Co2Hf3Si3 (Cmcm)
functional: PBEsol+DMFT at 600 K with a fixed double counting, paramagnetic
charge gap of the paramagnetic DMFT solution: 0.0 eV
DFT+DMFT mass enhancement factor: 1.22
DMFT electronic specific heat coefficient per formula unit: 22.4 mJ/(mol K²)
maximum DMFT instantaneous local moment √⟨m_z²⟩: 1.39 μB
largest long-lived local moment along one axis in paramagnetic DMFT: 0.20 μB

ordered Ba0.5Sr0.5Fe2O4 (P-31m), double counting: following, kelvin: 600
functional: r²SCAN+DMFT at 600 K, paramagnetic
charge gap of the paramagnetic DMFT solution: 3.6 eV
largest long-lived local moment along one axis in paramagnetic DMFT: 4.61 μB
maximum DMFT instantaneous local moment √⟨m_z²⟩: 4.65 μB

Ir4Mn (I4/m), double counting: fixed, kelvin: 600
functional: r²SCAN+DMFT at 600 K with a fixed double counting, paramagnetic
charge gap of the paramagnetic DMFT solution: 0.0 eV
largest long-lived local moment along one axis in paramagnetic DMFT: 2.20 μB
maximum DMFT instantaneous local moment √⟨m_z²⟩: 2.84 μB

WV7 (R-3m), double counting: fixed, bands: pbesol, kelvin: 600
functional: PBEsol+DMFT at 600 K with a fixed double counting, paramagnetic
charge gap of the paramagnetic DMFT solution: 0.0 eV
DFT+DMFT mass enhancement factor: 1.28
DMFT electronic specific heat coefficient per formula unit: 38.9 mJ/(mol K²)
largest long-lived local moment along one axis in paramagnetic DMFT: 0.31 μB
maximum DMFT instantaneous local moment √⟨m_z²⟩: 1.90 μB

Co4Mn3Ge6 (Cmm2)
functional: r²SCAN+DMFT at 600 K with a fixed double counting, paramagnetic
charge gap of the paramagnetic DMFT solution: 0.0 eV
maximum DMFT instantaneous local moment √⟨m_z²⟩: 3.71 μB
largest long-lived local moment along one axis in paramagnetic DMFT: 3.57 μB

Ti4N (C2/m), double counting: fixed, bands: pbesol, kelvin: 600
functional: PBEsol+DMFT at 600 K with a fixed double counting, paramagnetic
charge gap of the paramagnetic DMFT solution: 0.0 eV
DFT+DMFT mass enhancement factor: 1.18
DMFT electronic specific heat coefficient per formula unit: 7.6 mJ/(mol K²)
largest long-lived local moment along one axis in paramagnetic DMFT: 0.11 μB
maximum DMFT instantaneous local moment √⟨m_z²⟩: 1.62 μB

Mn3Al4Si2 (C2)
functional: PBEsol+DMFT at 600 K with a fixed double counting, paramagnetic
charge gap of the paramagnetic DMFT solution: 0.0 eV
DFT+DMFT mass enhancement factor: 1.73
DMFT electronic specific heat coefficient per formula unit: 52.9 mJ/(mol K²)
maximum DMFT instantaneous local moment √⟨m_z²⟩: 2.11 μB
largest long-lived local moment along one axis in paramagnetic DMFT: 0.91 μB

Ga4Cr (Pnnm), double counting: following, bands: pbesol, kelvin: 600
functional: PBEsol+DMFT at 600 K, paramagnetic
charge gap of the paramagnetic DMFT solution: 0.0 eV
largest long-lived local moment along one axis in paramagnetic DMFT: 3.83 μB
maximum DMFT instantaneous local moment √⟨m_z²⟩: 4.013 μB

TaTiN (P4/nmm), double counting: following, bands: r2scan, kelvin: 600
functional: r²SCAN+DMFT at 600 K, paramagnetic
charge gap of the paramagnetic DMFT solution: 0.0 eV
DFT+DMFT mass enhancement factor: 1.06
DMFT local moment m_loc on long timescales: 0.06 μB
DMFT instantaneous local magnetic moment: 1.445 μB

GaMn2C MAX phase (P6_3/mmc)
functional: PBEsol+DMFT at 600 K with a fixed double counting, paramagnetic
charge gap of the paramagnetic DMFT solution: 0.0 eV
maximum DMFT instantaneous local moment √⟨m_z²⟩: 2.47 μB
largest long-lived local moment along one axis in paramagnetic DMFT: 1.68 μB

Al4FeMn (P4/mmm)
functional: r²SCAN+DMFT at 600 K with a fixed double counting, paramagnetic
charge gap of the paramagnetic DMFT solution: 0.0 eV
DMFT instantaneous local magnetic moment: 2.16 μB
DMFT local moment m_loc on long timescales: 1.18 μB

Zn9Ni2Y3 (Immm), double counting: fixed, bands: r2scan, kelvin: 600
functional: r²SCAN+DMFT at 600 K with a fixed double counting, paramagnetic
charge gap of the paramagnetic DMFT solution: 0.0 eV
DFT+DMFT mass enhancement factor: 1.05
DMFT electronic specific heat coefficient per formula unit: 22.8 mJ/(mol K²)
largest long-lived local moment along one axis in paramagnetic DMFT: 0.05 μB
maximum DMFT instantaneous local moment √⟨m_z²⟩: 0.93 μB

Ruddlesden–Popper Cr3Sr4O10, double counting: fixed, bands: r2scan, kelvin: 600
functional: r²SCAN+DMFT at 600 K with a fixed double counting, paramagnetic
charge gap of the paramagnetic DMFT solution: 0.0 eV
largest long-lived local moment along one axis in paramagnetic DMFT: 1.85 μB
maximum DMFT instantaneous local moment √⟨m_z²⟩: 2.374 μB

TiHf4C5 (R-3m)
functional: PBEsol+DMFT at 600 K with a fixed double counting, paramagnetic
charge gap of the paramagnetic DMFT solution: 0.0 eV
DFT+DMFT mass enhancement factor: 1.01
DMFT electronic specific heat coefficient per formula unit: 3.4 mJ/(mol K²)
maximum DMFT instantaneous local moment √⟨m_z²⟩: 1.47 μB
largest long-lived local moment along one axis in paramagnetic DMFT: 0.02 μB

FeCoB (Fmmm)
functional: r²SCAN+DMFT at 600 K with a fixed double counting, paramagnetic
charge gap of the paramagnetic DMFT solution: 0.0 eV
maximum DMFT instantaneous local moment √⟨m_z²⟩: 1.96 μB
largest long-lived local moment along one axis in paramagnetic DMFT: 0.97 μB

Mn5SiC (Cmcm)
functional: r²SCAN+DMFT at 600 K with a fixed double counting, paramagnetic
charge gap of the paramagnetic DMFT solution: 0.0 eV
maximum DMFT instantaneous local moment √⟨m_z²⟩: 3.12 μB
largest long-lived local moment along one axis in paramagnetic DMFT: 2.70 μB